Computed values

formula, case, functional, remark, reaction energy (from the separated reactants to the adsorbed products) [eV]
Ru(0001) (clean surface), "reaction [C4H7O]* + Hf(MeCp)2Me(OMe) → Me* + [C4H7O]Hf(MeCp)2(OMe)* (Hf(MeCp)2Me(OMe) = methoxo(methyl)bis(methylcyclopentadienyl)hafnium) at a full inhibitor layer of butanal (bound by butanal → C4H7O* + ½ H2; 3.8 per nm²), 1.57 nm² supercell", rev-vdW-DF2//r²SCAN+rVV10, "not checked against measurements; a product has no bond to the surface, and might desorb", -0.83